Simulation summary

According to PBEsol, the (110) surface of MnFeCoNi (Pmm2) (4.0 Å film) has a spin polarization ratio near the Fermi energy of -55.34 % and a highest spin magnetic moment among all atomic sites of 3.592 Bohr magnetons.
According to HSE06, the (11-20) surface plane of In3As2Sb (P3m1) (4.4 Å film) has a calculated minimum direct band gap of 2.208 eV.
At the PBEsol level, β-Y2Si2O7 (C2/m) shows an average distance from Si to its 4 nearest neighbors of 1.638 Å.
At the PBEsol level, a neutral Al-on-Zr antisite (next to 12 Al, 1 Sr and 3 Zr) in SrCaZr2Al8 (Cm) (36-atom cell) shows a mean outward displacement of first-shell atoms from the defect site of 0.014 Å and a maximum atomic displacement in the host lattice of 0.180 Å.